Within vdW-DF3-opt1, Sr4Ir4CdInSi2 [I4mm] is found to have a formation energy of -0.51 eV/atom.
ordered ScZr0.5Ti0.5Cu4 [I4/mmm] was studied in DFT-r2SCAN, where its D_calc equals 7.023 g cm⁻³, its mean nearest-neighbor separation equals 2.624 Å, its a-axis length equals 4.585 Å, its c equals 16.59 Å and its avg. NN distance at the Cu site (10 neighbors) equals 2.688 Å.
Within DFT (LDA), gallium(II) oxide [Imm2] ([010] axis strained by +1%, remaining dimensions unchanged) is found to have an elastic strain energy of 0.438 meV per atom and a uniaxial normal stress (compression negative) of 1.002 GPa.
Within DFT-PBEsol, Mn6N [P-31m] (+1.6% biaxial strain in the (0001) plane) is found to have a volume per atom of 9.9 Å3/atom.
Hf2S [P-3m1] was studied in r2SCAN-L, where its density of states within about 0.2 eV of the Fermi energy equals 0.259 states/eV per atom and its mean Fermi speed equals 5.073 10⁵ m/s.
V5Pt [Cmmm] was studied in DFT-PBEsol, where its lowest zone-center optical phonon frequency (negative if imaginary) equals 136.5 cm^-1.
Within PET-OMat-S (machine-learned potential), CrFeCoSn [F-43m] is found to have a shear modulus (VRH average) of 56.92 GPa, an E_VRH of 148.6 GPa, an elastic tensor component C11 of 158.1 GPa, an elastic tensor component C12 of 111.3 GPa, an elastic tensor component C44 of 101.6 GPa and a Poisson's ratio (Hill) of 0.305.
LaPtO4 [P-1] (on the lattice of LaNiO4) was studied in optB88-vdW, where its density of states within about 0.2 eV of the Fermi energy equals 0.601 states/eV per atom.
ordered In0.75Ga0.25P0.25Sb0.75 [R3m] was studied in DFT-PBEsol, where its formation energy equals -0.08 eV/atom.
Within MACE-MPA-0+D3(BJ) (machine-learned potential), YScCu2O4 [P-3m1] is found to have a bulk elastic modulus of 125 GPa.
ordered Ge0.5Sn0.5VC [P3m1] (in the GeSi2C2Sn lattice) was studied in DFT-r2SCAN (remark: doubtful: the cells may be in different spin or electronic states, so their differences needn't come from the stated change), where its density of states within about 0.2 eV of the Fermi energy equals 0.678 states/eV per atom.
Within r2SCAN+D3(BJ), ZrTiAg [I4mm] (+2% uniaxial strain along [100]) is found to have a volume per atom of 18.9 Å3/atom.